| compound | symmetry | method | remark | result |
|---|---|---|---|---|
| rhombohedral Sc2Se3 | R-3m, rhombohedral | r2SCAN+D3(BJ) | - | hole mass (harmonic mean over directions) 0.733 m_e |
| quaternary Heusler CrFeCoGa | - | OFR2 | doubtful: it includes the strain energy of another functional's geometry | formation energy 0.07 eV/atom |